Simulation summary

crystal & space group & case & method & remark & result \\
\hline
LaCoSi2 & Cmcm & - & r2SCAN & - & net magnetic moment 0.18 μB/atom \\
Rh$_5$Zn & P4/mmm, No. 123 & (001) plane strained biaxially by +2.4%, remaining dimensions unchanged & SevenNet-0 (machine-learned potential) & without LO-TO splitting & highest zone-center phonon frequency 186 cm-1 \\
CsLiOsO$_4$ & I-4, No. 82 & - & PBEsol & doubtful & hole mass (harmonic mean over directions) 8.283 m_e \\
CaMg$_2$PAs & P3m1, No. 156 & - & r2SCAN & - & formation energy -1.14 eV/atom \\
BaSr3Te4 & P4/mmm & - & rev-vdW-DF2 & - & volume 38.7 Å³/atom \\
SrCaNBr & P-3m1, No. 164 & fixed SrCaNI cell & PBEsol & without LO-TO splitting & highest zone-center phonon frequency 428 cm-1 \\
Ba$_3$Mn$_2$S$_6$ & I4/mmm, No. 139 & - & PET-OMat-S (machine-learned potential) & without LO-TO splitting & highest zone-center phonon frequency 330 cm-1 \\
ZrNi6Si4 & P-6m2 & - & HSE06 & without LO-TO splitting & highest zone-center phonon frequency 423 cm-1 \\